Computed values

Zr2CoGa3 (space group P63/mmc), (10-10) face, 4.5-Å-thick slab
functional: PBEsol
DOS near EF (about ±0.2 eV): 1.093 states/eV per atom
highest spin moment of any atom: 0.730 Bohr magnetons

MgZn5O6 (space group C2/m), (100) face, 12.8-Å-thick slab
functional: HISS
computed lowest direct band-gap energy E_dir: 3.578 eV

LiSnBr3 (space group Cmc21), ultrathin sheet, 1 ML
functional: rev-vdW-DF2
VBM depth below vacuum: 6.61 eV

Au5Cu (space group Amm2)
functional: PBEsol
computed band gap: 0.00 eV

Bi2O2ClBr (space group P4mm)
functional: r2SCAN+rVV10
atomic volume: 19.7 Å³/atom

K6H4ClF (space group C2/m)
functional: r2SCAN
VRH shear modulus G: 11.11 GPa
Hill Young's modulus EH: 27.23 GPa
mixing enthalpy with respect to P-3m1 K3H2F and P-3m1 K3H2Cl: 14.69 meV/atom
polycrystalline Poisson's ratio ν (Hill average): 0.225
vL (polycrystal): 4.261 km s⁻¹
polycrystalline transverse sound velocity: 2.538 km s⁻¹

Pd6Al5 (space group Immm)
functional: r2SCAN+rVV10+SOC
remark: doubtful: it includes the strain energy of another functional's geometry
formation energy from the elements: -0.81 eV atom⁻¹

MnFeGe (space group Pnma), (100) surface, 12.8 Å film
functional: PET-OMat-S (machine-learned potential)
E_surf: 1.92 J m-2

La6CN2 (space group P-1), (110) face, 6.2-Å-thick slab
functional: HSE06
DOS near EF (about ±0.2 eV): 0.733 states/eV per atom

Sc3Ru2Cu (space group P4/mmm), (110) surface, 6.8 Å film
functional: r2SCAN-L
remark: doubtful: it includes the strain energy of another functional's geometry
E_surf: 1.79 J m-2

BaPtPdIn2 (space group P4/nmm), (100) surface, 7.1 Å film
functional: r2SCAN+SOC
remark: doubtful: the cells may differ in a second way, such as a distortion that only some of them made, so their differences needn't come from the stated change
DOS near EF (about ±0.2 eV): 0.431 states/eV per atom

SrPt2O6 (space group P-31m), neutral platinum vacancy, 27-atom supercell
functional: PBEsol
DOS near EF (about ±0.4 eV): 0.845 states/eV per atom